First-principles data

| crystal | space group | system | theory | remark | result |
|---|---|---|---|---|---|
| ScIn2GaN4 | Cm | (010) surface, 8.0 Å film | r2SCAN meta-GGA | - | surface energy γ 2.0 J/m² |
| Ag<sub>2</sub>CaGeF<sub>8</sub> | Cmmm | - | r2SCAN+SOC | doubtful: it includes the strain energy of another functional's geometry | formation energy -2.5 eV/atom |